DFT results

Formula, System, Theory, Shortest Al-H distance [Å], Al-O distance [Å]
gaseous AlH(OH2)⁻, "doublet, in loosely held pieces, anion of: aquahydridoaluminium", ωB97X-D3(BJ), 1.715, 3.595